Crystal, Case, Method, Average Si-O bond length to the surface before the kick [angstrom], "d_Si–F (intragroup, before kick) [angstrom]", pre-recoil total Bader charge of the fragment [e], net Bader charge of the kicked silicon atom prior to recoil [e], Average QTAIM charge of the O atoms directly bonded to it before the impulse [e]
"α-cristobalite SiO2(101) with 4.9 single silanols per nm², then modified (added HF: 0.6 per nm²)", "recoil ejection of SiF from the surface, kick along the outward normal to the group SiF as a whole, which has 3 Si-O bonds to the surface and whose Si lies 3.13 Å below the highest atom, 1.63 nm² cell at 0 K", DFT-r2SCAN, 1.60, 1.60, 2.40, 3.25, -1.62